{"formula": "cubic NaBaYWO6", "sg": "F-43m", "xc": "HSE06", "computed direct band gap [eV]": 3.96, "computed band-gap energy (incl. SOC) [eV]": 3.92, "computed direct gap E_g,dir with spin-orbit coupling included [eV]": 3.92}
{"formula": "tetragonal WMnRh2", "sg": "P4/mmm", "xc": "r²SCAN", "plasma frequency ω_p [eV]": 5.06, "√⟨v_F²⟩ [×10⁵ m/s]": 4.24, "product of resistivity and mean free path [×10⁻¹⁶ Ω m²]": 9.69, "lowest plasma frequency ω_p [eV]": 4.68, "maximum plasma energy ħω_p [eV]": 5.75, "product of resistivity and electron mean free path along the most favourable axis [×10⁻¹⁶ Ω m²]": 8.29}
{"formula": "orthorhombic LaPu2N4", "sg": "Cmc2_1", "xc": "r²SCAN", "magnetization M [Bohr magnetons per atom]": 1.00}
{"formula": "rhombohedral NiRh2Sn4", "sg": "R-3m", "xc": "r²SCAN", "NN Rh–Sn separation [Å]": 2.62, "NN Ni–Rh separation [Å]": 2.63, "NN Ni–Sn separation [Å]": 2.67}
{"formula": "BaZnMnSe3", "sg": "Cmcm", "xc": "r2SCAN+rVV10", "dE_g/dP [meV/GPa]": -40.8, "computed slope of E_g versus the natural logarithm of volume [eV]": 1.91, "computed derivative of the smallest direct gap with respect to ln V [eV]": 1.91, "log-log slope of magnetic moment versus volume": 0.08, "B [GPa]": 46.8}
{"formula": "cubic CoPd6Cu", "sg": "Fm-3m", "xc": "r²SCAN", "plasma frequency ω_p [eV]": 5.67, "√⟨v_F²⟩ [×10⁵ m/s]": 3.88, "product of resistivity and mean free path [×10⁻¹⁶ Ω m²]": 7.75, "transport spin polarization [%]": 37}
{"formula": "monoclinic Ca3PtSn3", "sg": "C2/m", "xc": "r²SCAN", "⟨q_Bader⟩(Ca) [e]": 1.38, "⟨q_Bader⟩(Pt) [e]": -1.59, "⟨q_Bader⟩(Sn) [e]": -0.85}
{"formula": "orthorhombic Sr4In3Sn", "sg": "Pmm2", "xc": "r²SCAN", "ρλ along the worst axis [×10⁻¹⁶ Ω m²]": 204}